{"compound": "InGaZnO4 (amorphous)", "system": "O atom (bonded to 1 In, 1 Ga and 2 Zn; 2.63 Å from the defect) at an O vacancy holding one H (charge -1; as H on metal; the missing O was bonded to 3 In and 1 Zn; nearest metals Zn at 1.5 Å, Zn at 1.7 Å, Zn at 1.8 Å, Zn at 2.4 Å and Zn at 3.2 Å)", "method": "LAK on r2SCAN geometries", "remark": "such values missed their lab check; a learned potential made the glass; metals trap two of the electrons, and in HSE06 such forms are almost never as stable as charge +1; includes a lasting rearrangement of the glass", "quadrupole coupling C_Q of ¹⁷O [MHz]": -3.64}
{"compound": "amorphous In-Ga-Zn oxide (In:Ga:Zn = 1:3:6)", "system": "O atom (bonded to 4 Zn at 1.92 to 2.03 Å), defect-free, quenched sample 2", "method": "r2SCAN with semicore states", "remark": "such values missed their lab check; a learned potential made the glass", "quadrupole coupling C_Q of ¹⁷O [MHz]": 1.62}
{"compound": "surface reaction C2H6_ads → C2H5_ads + H_ads on single-crystal Ir(111)", "method": "rev-vdW-DF2", "C-H distance in the transition state (breaking bond) [Å]": 1.52, "magnitude of the transition state's imaginary frequency (rigid slab) [cm-1]": 852, "net Bader charge on the adsorbate in the transition state [e]": 0.08, "zero-point correction to the forward barrier [eV]": -0.11}
{"compound": "the gas-phase ion-pair formation e⁻ + B(SiH3)3 → B(SiH3)2⁺ + SiH3⁻ + e⁻", "method": "B2GP-PLYP-D3(BJ)//ωB97X-D3(BJ)", "remark": "not checked against measurements", "thermochemical threshold energy at 0 K [eV]": 9.41}
{"compound": "a-In–Ga–Zn–O with cation ratio In:Ga:Zn = 1:1:4", "system": "Zn atom (bonded to 4 O; 2.62 Å from the defect) at interstitial H (charge -1; as H on metal; nearest metals Zn at 1.7 Å, Zn at 1.8 Å, Zn at 2.4 Å, Zn at 2.6 Å and Zn at 2.6 Å)", "method": "HSE06 on r2SCAN geometries", "remark": "such values missed their lab check; a learned potential made the glass; usually not the lowest form at this charge", "quadrupole coupling C_Q of ⁶⁷Zn [MHz]": 13.4}
{"compound": "Mg + Hg system (two neutral atoms in free space)", "system": "zero of energy at infinitely separated atoms, lowest electronic state obtained", "method": "scalar-relativistic LDA", "remark": "not checked against measurements", "interaction energy (0.25 Å apart) [eV]": 9068.7, "interaction energy (0.3 Å apart) [eV]": 5817.3, "interaction energy (0.35 Å apart) [eV]": 3922.4, "interaction energy (0.4 Å apart) [eV]": 2744.0, "interaction energy (0.45 Å apart) [eV]": 1964.1, "interaction energy (0.5 Å apart) [eV]": 1429.4}
{"compound": "the reaction MoO(CH3)Cl* → MoO(CH3)* + Cl* on Mo(110)", "method": "rev-vdW-DF2", "remark": "this method puts whole depositions too far uphill", "reaction energy (each species adsorbed separately) [eV]": -0.58}
{"compound": "capture of a free electron by vapor-phase B(SiH3)3 with dissociation to B(SiH3)2⁻ + SiH3", "method": "B2GP-PLYP-D3(BJ)//ωB97X-D3(BJ)", "remark": "not checked against measurements", "thermochemical threshold energy at 0 K [eV]": 1.94}
{"compound": "Br + Hf system (two neutral atoms in free space)", "system": "zero of energy at infinitely separated atoms, lowest electronic state obtained", "method": "scalar-relativistic r2SCAN", "remark": "not checked against measurements; lacks spin-orbit coupling, which matters here", "interaction energy (1.1 Å apart) [eV]": 129.9, "interaction energy (1.2 Å apart) [eV]": 84.87, "interaction energy (1.3 Å apart) [eV]": 55.52, "interaction energy (1.4 Å apart) [eV]": 35.69, "interaction energy (1.5 Å apart) [eV]": 22.19, "interaction energy (1.6 Å apart) [eV]": 13.05}
{"compound": "a-In–Ga–Zn–O with cation ratio In:Ga:Zn = 4:2:3", "system": "In atom (bonded to 6 O; 2.70 Å from the defect) at interstitial H (charge -1; as H on metal; nearest metals Ga at 1.6 Å, Zn at 2.0 Å, In at 2.7 Å, Zn at 3.0 Å and Zn at 3.3 Å)", "method": "DFT (r2SCAN)", "remark": "not checked against measurements; a learned potential made the glass; usually not the lowest form at this charge; without the cell's charged background, about 0.2 eV higher per unit of positive charge; with the core hole its sign may differ", "initial-state In 1s binding-energy shift (relative to its element's mean in the defect-free film) [eV]": -0.22, "initial-state In 1s binding-energy shift (relative to the same atom without the defect) [eV]": 0.01}
{"compound": "the aqueous equilibrium [In(NO3)2(H2O)4]⁺ + NO3⁻ ⇌ [In(NO3)3(H2O)3] + H2O", "system": "ligand, in any protonation state: nitrate", "method": "PBE0-D3(BJ)/SMD//B3LYP-D4 with no outer waters", "remark": "the same calculation in ωB97M-V/SMD missed its lab check; the method's mean absolute error on like measurements is 8.8 log units", "log10 of the binding constant at 25 °C": 2.3}
{"compound": "monoclinic hafnium oxide", "system": "oxygen vacancies, fourfold-coordinated O site, neutral, defect concentration 1×10²⁰ cm⁻³, directionally averaged", "method": "HSE06 (partly with r2SCAN force constants) + T-matrix and Boltzmann transport", "remark": "the same calculation in r2SCAN missed its lab check; the host's anharmonic force constants fit less well than usual; a lower structure may have been missed; this charge state may not be the stable one", "lattice thermal conductivity at 200 K [W/(m K)]": 19.6, "lattice thermal conductivity at 400 K [W/(m K)]": 9.13, "lattice thermal conductivity at 600 K [W/(m K)]": 6.17}
{"compound": "NbN", "space_group": "P-6m2", "system": "interstitial H, most stable site, H next to 3 Nb and 6 N, H taken from H2 gas", "method": "DFT (r2SCAN)", "remark": "not checked against measurements", "solution energy (without zero-point energy) [eV]": 0.63, "solution energy (with zero-point energy) [eV]": 0.79}
{"compound": "wurtzite GaN with Y on 8.33% of the cation sites", "system": "(0001) film at +3% biaxial strain, one quasi-random Ga44Y4N48 cell, uniform polarization reversal through the layered hexagonal structure", "method": "DFT (PBEsol)", "remark": "not checked against measurements", "switching barrier [meV per formula unit]": 352.0, "energy of the reversed state relative to the start, with the dopants left in place [meV per formula unit]": 0.3}
{"compound": "amorphous Ga2O3", "system": "Ga atom (neighbours O at 1.85, 1.88, 1.90 and 1.97 Å; nearest metal Ga at 2.71 Å; 1.87 Å from the defect) at an O vacancy (charge +1; the missing O was bonded to 3 Ga; nearest metals Ga at 1.8 Å, Ga at 1.9 Å, Ga at 2.6 Å, Ga at 3.1 Å and Ga at 3.5 Å)", "method": "HSE06 on r2SCAN geometries", "remark": "a learned potential made the glass; this form is never the stable one in HSE06", "net s spin on the atom (in its PAW sphere) [electrons]": 0.017, "net p spin on the atom (in its PAW sphere) [electrons]": 0.024, "net d spin on the atom (in its PAW sphere) [electrons]": 0.010}
{"compound": "C on O's site with added F near the interface of amorphous Al2O3 on amorphous InGaZnO4", "system": "6.3 Å into the amorphous InGaZnO4 from interface 2", "method": "TASK", "remark": "one site in one model; shallow levels aren't counted; includes a wider rearrangement of the stack", "stable charge with the Fermi level at the VBM of amorphous InGaZnO4 [e]": 4, "stable charge with the Fermi level at the CBM of amorphous InGaZnO4 [e]": 3}
{"compound": "niobium (Nb)", "space_group": "Im-3m, No. 229", "system": "pure shear stress on the (112) plane in the [-1-11] direction", "method": "DFT (r2SCAN)", "remark": "the structure may change to another form before the highest stress", "stiffness of the softest long-wavelength acoustic wave (at 21% shear strain) [GPa]": -0.1}
{"compound": "ceria (CeO2)", "space_group": "Fm-3m, No. 225", "system": "substitutional magnesium on the cerium site", "method": "DFT (r2SCAN)", "remark": "this charge state isn't settled", "Bader charge of the Mg atom (defect charge +4) [e]": 1.78, "Bader charge of the Mg atom (defect charge +3) [e]": 1.78, "Bader charge of the Mg atom (defect charge +1) [e]": 1.77, "Bader charge of the Mg atom (defect charge 0) [e]": 1.78, "Bader charge of the Mg atom (defect charge -2) [e]": 1.79}
{"compound": "quartz (silica)", "space_group": "P3_221, No. 154", "system": "boron-sulfur pair (B(Si)–S(O)), defect charge +2, C1 point symmetry", "method": "DFT (r2SCAN)", "mean distance from B to 2 O neighbours (for the defect's B) [Å]": 1.331, "net spin moment [μB]": 1}
{"compound": "the gas-phase reaction Pt(MeCp)(CH3)3 → Pt(CH3)2 + cyclo[C(CH3)CH(CH3)CHCHCH]", "method": "transition-state theory on PBE0-D3(BJ) with Lindemann falloff", "remark": "the same calculation in ωB97M-V missed its lab check on main-group rates", "log10 of the rate constant in s⁻¹ (300 °C, in 100 Pa of N2)": -4.6}
{"compound": "gas-phase dissociative electron attachment e⁻ + V(O)Me → VO + CH3⁻", "method": "PBE0-D3(BJ)//ωB97X-D3(BJ)", "remark": "not checked against measurements", "thermochemical threshold energy at 0 K [eV]": 2.26}
{"compound": "Hf on Mo's site beside a vacancy of Se in free-standing monolayer 2H-MoSe2", "method": "r2SCAN+rVV10", "remark": "not checked against measurements", "formation energy when neutral (from hcp Hf, bcc Mo and solid Se) [eV]": 2.04}
{"compound": "gas-phase bond fission of CF2BrI yielding CF2I + Br", "method": "r2SCAN-D4//ωB97X-D3(BJ)", "remark": "not checked against measurements", "bond dissociation energy at 0 K [eV]": 2.58}
{"compound": "gaseous Ir(hfac)(C2H4)", "system": "name: (ethylene)(hexafluoroacetylacetonato)iridium", "method": "ωB97X-D3(BJ)", "shortest Ir-O distance (center to ligand) [Å]": 1.940, "longest Ir-O distance (center to ligand) [Å]": 2.046, "Ir-C distance (center to ligand) [Å]": 2.087, "smallest C2H4-Ir-O angle [degrees]": 92, "largest C2H4-Ir-O angle [degrees]": 175, "O-Ir-O angle [degrees]": 93}